DFT results

| formula | space group | functional | result |
|---|---|---|---|
| MnFeSn4 | I422, tetragonal | r2SCAN meta-GGA | mean Mn Bader volume 13.5 Å³; mean Fe Bader volume 14.3 Å³; mean Sn Bader volume 23.0 Å³ |
| NbVNiRh | Pmmm, orthorhombic | r2SCAN meta-GGA | magnetization M 0.00 μB per atom |
| PuSn2 | I41/amd, tetragonal | r2SCAN meta-GGA | Pu spin moment magnitude (with SOC) 4.90 Bohr magnetons |
| Hf9Re4Fe | P63/mmc, hexagonal | r2SCAN meta-GGA | orbital-resolved DOS at EF for Hf 5d (eV⁻¹ per Hf atom) 0.60; orbital-resolved DOS at EF for Re 5d (eV⁻¹ per Re atom) 0.53; orbital-resolved DOS at EF for Fe 3d (eV⁻¹ per Fe atom) 0.66 |
| C2H6Br2S | P21/c, monoclinic | r2SCAN+rVV10 | C–H nearest-neighbor distance 1.09 Å; C–S nearest-neighbor distance 1.79 Å; S–Br nearest-neighbor distance 2.35 Å; Br–Br nearest-neighbor distance 2.70 Å |
| AcRuPN | P4/nmm, tetragonal | r2SCAN meta-GGA | main component Vzz of the EFG tensor at P 2.56 ×10²¹ V/m²; quadrupole asymmetry parameter for phosphorus 0.00; main component Vzz of the EFG tensor at N 1.90 ×10²¹ V/m²; quadrupole asymmetry parameter for nitrogen 0.00; absolute value of the nuclear quadrupole coupling constant of nitrogen 0.938 MHz; highest zero-field quadrupole resonance frequency of the N nuclei 0.703 MHz |
| MoCrP | Pnma, orthorhombic | r2SCAN meta-GGA | Cr–P nearest-neighbor distance 2.31 Å; Mo–P nearest-neighbor distance 2.51 Å |
| VNiZn | I4mm, tetragonal | r2SCAN meta-GGA | unscreened free-electron (Drude) plasma energy 3.75 eV; position of the lowest plasmon resonance 12.69 eV; solar absorptance αs (opaque) 42 %; visible transmittance T_vis at a film thickness of 10 nm 17 %; average interband contribution to Im(ε) in the 800–2500 nm range 37 |